With DFT-PBEsol, we obtain for ScAlN2 (P4/mmm) (-1.5% uniaxial strain along [110], other dimensions held) a hole mass (harmonic mean over directions) of 0.258 m_e, an energy relative to the unstrained cell of 3.292 meV/atom and a uniaxial stress, positive in tension of -6.998 GPa. Calculations on cubic BAs (F4̄3m) ((001) in-plane biaxial strain of +3%) with WC yield a hole mass (harmonic mean over directions) of 0.211 m_e. With DFT (LDA), we obtain for ordered In₀.₂₅Ga₀.₅Al₀.₂₅As (P4̄m2) (at the lattice parameters of InGa₂AlP₄) a hole mass (harmonic mean over directions) of 0.152 m_e. Calculations on GaAlN2 (Pmc21) with r2SCAN+D3(BJ) yield a hole mass (harmonic mean over directions) of 0.624 m_e.